Calculated properties

Q: What does r2SCAN+SOC give for a neutral Ta vacancy (V_Ta) (17-fold site) in Ta₅Si₃N in No. 193 (periodic cell with 36 atoms)?
A: The density of states N(E) averaged over approximately E_F ± 0.4 eV is 0.392 states/eV per atom.

Task: estimate the r2SCAN+rVV10 result for neutral Ta on the Ti site (Ta_Ti) in intermetallic TiTaIr₂Co₄ in No. 25 (periodic cell with 32 atoms).
Answer: density of states N(E) averaged over approximately E_F ± 0.4 eV 0.784 states/eV per atom

Q: What does r2SCAN+D3(BJ)-ATM give for a neutral Zr vacancy (V_Zr) (site 4 of 4) in Zr₅Ti₃N₈ (zirconium titanium nitride) in No. 35 (periodic cell with 32 atoms)?
A: The density of states N(E) averaged over approximately E_F ± 0.4 eV is 0.337 states/eV per atom.

Q: What does r2SCAN+rVV10 give for Fe substituting for Mn in tau-MnAl in P4/mmm (1 in 16)?
A: The density of states N(E) averaged over approximately E_F ± 0.4 eV is 0.507 states/eV per atom, the near-E_F spin polarization is -37.93 % and the largest local magnetic moment (spin contribution) is 2.929 μ_B.

Q: What does r²SCAN give for B-site O (O_B) in YRh₂NiB (yttrium rhodium nickel boride) in No. 10 (1 of 6 replaced)?
A: The density of states N(E) averaged over approximately E_F ± 0.4 eV is 0.366 states/eV per atom.

Q: What does r²SCAN give for PbAgBi in Cmc21?
A: The density of states N(E) averaged over approximately E_F ± 0.4 eV is 0.301 states/eV per atom.

Task: estimate the HSE result for intermetallic NbRu₂NiAl₂ in No. 38.
Answer: density of states N(E) averaged over approximately E_F ± 0.4 eV 0.415 states/eV per atom

Q: What does r²SCAN give for intermetallic In₄Au₃SnBi in No. 156?
A: The density of states N(E) averaged over approximately E_F ± 0.4 eV is 0.340 states/eV per atom.

Q: What does HSE give for Nb6WCN6 in P3m1?
A: The density of states N(E) averaged over approximately E_F ± 0.4 eV is 0.092 states/eV per atom, the G_Hill is 249.5 GPa, the Young's modulus E in the Hill approximation is 607.5 GPa, the c11 is 653.6 GPa, the c12 is 236.1 GPa and the c13 is 143.9 GPa.

Q: What does HSE give for P-site S (S_P) in Pd₅CdP (palladium cadmium phosphide) in No. 123 (1 of 4 replaced)?
A: The density of states N(E) averaged over approximately E_F ± 0.4 eV is 0.222 states/eV per atom.

Q: What does OFR2 give for Mg₇AgSi₄ (magnesium silver silicide) in No. 8 (far configuration)?
A: The density of states N(E) averaged over approximately E_F ± 0.4 eV is 0.269 states/eV per atom.

Q: What does r2SCAN+SOC give for Sr₂Au₂Sb (strontium gold antimonide) in No. 127?
A: The density of states N(E) averaged over approximately E_F ± 0.4 eV is 0.411 states/eV per atom.

Task: estimate the rev-vdW-DF2 result for C-site N (N_C) in rock-salt niobium(IV) carbide in No. 225 (doped with 12.5% nitrogen).
Answer: density of states N(E) averaged over approximately E_F ± 0.4 eV 0.320 states/eV per atom

Task: estimate the GGA-PBEsol result for Au-site Co (Co_Au) in intermetallic TiAu₄ in No. 12 (1 of 24 replaced).
Answer: density of states N(E) averaged over approximately E_F ± 0.4 eV 0.431 states/eV per atom

Task: estimate the HSE12 result for Ta substituting for Ti in Ti2NbZn3 in P4/mmm (1 in 8).
Answer: density of states N(E) averaged over approximately E_F ± 0.4 eV 0.481 states/eV per atom

Q: What does r2SCAN+SOC give for a neutral vanadium vacancy (Vac_V) (14-fold site) in V₅GaB₂ (vanadium gallium boride) in No. 140 (periodic cell with 32 atoms)?
A: The density of states N(E) averaged over approximately E_F ± 0.4 eV is 0.540 states/eV per atom.

Q: What does r²SCAN give for Re on a lattice site (Re_Cr) in bcc chromium metal (1 of 32 replaced) (remark: doubtful)?
A: The density of states N(E) averaged over approximately E_F ± 0.4 eV is 0.263 states/eV per atom, the near-E_F spin polarization is 13.92 %, the total magnetization of the cell is 0.344 μ_B and the largest local magnetic moment (spin contribution) is 2.562 μ_B.

Q: What does GGA-PBEsol give for intermetallic CrAu₆In in No. 123 (remark: not the ground state)?
A: The density of states N(E) averaged over approximately E_F ± 0.4 eV is 0.422 states/eV per atom, the near-E_F spin polarization is 4.96 % and the largest local magnetic moment (spin contribution) is 3.718 μ_B.

Q: What does r2SCAN+SOC give for La-site Y (Y_La) (13-fold site) in La₆CoTe₂ (lanthanum cobalt telluride) in No. 157 (1 of 18 replaced)?
A: The density of states N(E) averaged over approximately E_F ± 0.4 eV is 1.028 states/eV per atom.

Task: estimate the GGA-PBEsol result for intermetallic Mg₂Sc₂Ag₃ in No. 166.
Answer: density of states N(E) averaged over approximately E_F ± 0.4 eV 0.610 states/eV per atom

Q: What does HSE give for a neutral Hf-on-Rh antisite in Hf2Ti3Rh in R-3m (24-atom cell)?
A: The density of states N(E) averaged over approximately E_F ± 0.4 eV is 0.887 states/eV per atom.

Task: estimate the r²SCAN result for O-site F (F_O) in iridium dioxide (IrO₂) in No. 205 (doped with 12.5% fluorine).
Answer: density of states N(E) averaged over approximately E_F ± 0.4 eV 0.573 states/eV per atom

Q: What does GGA-PBEsol give for intermetallic Y₂Cu₃Al₂ in No. 12?
A: The density of states N(E) averaged over approximately E_F ± 0.4 eV is 0.609 states/eV per atom, the G_Hill is 38.95 GPa, the Young's modulus E in the Hill approximation is 102.1 GPa, the highest phonon frequency at q = 0 for the cell used in the calculation is 303.8 cm^-1, the ν_VRH is 0.310 and the longitudinal acoustic velocity (polycrystalline average) is 5.004 km/s.

Q: What does HSE06+D3(BJ) give for Sb substituting for Ta (site 2 of 2) in Ta2WMoSe8 in P3m1 (1 in 6)?
A: The density of states N(E) averaged over approximately E_F ± 0.4 eV is 0.256 states/eV per atom.